compound & symmetry & case & lab value & theory & remark & result \\
\hline
NaCl-type MgSe & - & - & MgSe (zinc blende, F-43m): band gap = 4.05 eV (300 K) & AM05 & - & computed widest band gap in the vicinity of the Fermi level 1.781 eV; computed ε(lowest unoccupied) − ε(highest occupied) 1.781 eV \\
δ-Cr & - & tantalum substitutional (14-fold site), sublattice concentration 1/32 & - & HISS & - & density of states N(E) averaged over approximately E_F ± 0.4 eV 0.386 states/eV per atom \\
monoclinic BaN₃Cl & No. 11 & (010) face, thickness t = 6.7 Å & - & r2SCAN & - & conduction band minimum below the vacuum level 1.1 eV \\
AgCuAu2Sn2 & C2/m & In substituting for Ag, 1 in 6 & - & SevenNet-l3i5 (machine-learned potential) & - & substitution energy 0.1 eV \\
monoclinic In₂Ga₂AlN₅ & No. 8 & neutral oxygen at an interstitial site, supercell of 30 atoms & - & HSE06 & - & computed widest band gap in the vicinity of the Fermi level 2.073 eV; computed ε(lowest unoccupied) − ε(highest occupied) 2.073 eV \\
trigonal InGa₂AlSe₄ & No. 156 & neutral vacant gallium site (site 4 of 4), 48-atom host supercell, chemical potentials taken from the elemental phases & - & rVV10 & - & ΔE_f 2.3 eV \\
La5Sn2O12 & C2/m & Al substituting for Sn, 1 in 4 & - & HSE06 & doubtful: it includes the strain energy of another functional's geometry & substitution energy -0.7 eV \\
tetragonal TlInAl₂Po₄ & No. 97 & - & - & r2SCAN & - & formation energy -0.3 eV/atom \\
monoclinic Ta₂Nb₂RuCo₇ & No. 12 & gold substitutional on cobalt (site 3 of 4), sublattice concentration 1/21 & - & PBEsol & - & length of lattice vector a 8.359 Å; unit-cell edge length b 4.739 Å; unit-cell parameter c 8.219 Å; ⟨d_NN⟩ (dopant site, 6-fold coordination) 2.491 Å; volumetric strain based on volume per atom 1.743 % \\
orthorhombic PuNiC₂ & No. 38 & (010) face, thickness t = 6.8 Å & - & PBEsol & - & WF 3.9 eV \\
orthorhombic Ag₂HgGeS₂Te₂ & No. 42 & - & - & HSE06 & doubtful & computed energy band gap 0.4 eV \\
orthorhombic Hf₆VZn₅ & No. 65 & - & - & SevenNet-0 (machine-learned potential) & - & lowest optical phonon frequency at Γ (imaginary shown as negative) 39.48 1/cm \\
hexagonal YPtP & No. 187 & - & - & r2SCAN & - & formation energy -1.5 eV/atom \\
tetragonal Pb₂HfRuO₆ & No. 87 & (100) face, thickness t = 8.5 Å & - & PBEsol & - & net magnetization 0.2 μB per atom \\
L21 ScCu₂Al & - & tantalum substitutional on scandium, sublattice concentration 1/8 & - & N12 & - & density of states N(E) averaged over approximately E_F ± 0.4 eV 0.337 states/eV per atom \\
monoclinic Ti₄W & No. 11 & (001) face, thickness t = 20.7 Å & - & r2SCAN & - & computed energy band gap 0.0 eV \\
Sr4Sb2O & I4mm & - & - & PBEsol & - & conduction-band effective mass 0.20 m0 \\
trigonal Al₂InSi₃C₃N₃ & No. 157 & - & - & r2SCAN & - & volume 11 Å3/atom \\
In5P4Sb & Cm & (010) surface, 6.4 Å film & - & HSE06 & - & specific surface energy 0.6 J/m^2 \\
tetragonal La₈As₅P & No. 82 & - & - & TM & doubtful: it includes the strain energy of another functional's geometry & formation energy -1.4 eV/atom \\
orthorhombic AuCu₅ & No. 65 & neutral vacant gold site, Au-rich limit, 36-atom supercell & - & r2SCAN+SOC & doubtful: it includes the strain energy of another functional's geometry & ΔE_f 1.6 eV \\
PtIn2 & Fm-3m & As substituting for Pt, 1 in 8 & - & HSE06 & - & substitution energy 1.1 eV \\
monoclinic Hf₄NbS₁₀ & No. 12 & - & - & r2SCAN+D3(BJ) & - & length of lattice vector a 13.29 Å; unit-cell edge length b 3.570 Å; unit-cell parameter c 13.72 Å; theoretical density 5.760 g/cm³; average nearest-neighbour interatomic distance 2.515 Å; β (conventional cell) 92.66 ° \\
B3 BeSe & - & germanium substitutional on selenium, sublattice concentration 1/27 & - & LDA & - & total spin moment m_s of the cell 2 μB; maximum spin magnetic moment on a single atom 0.276 μB \\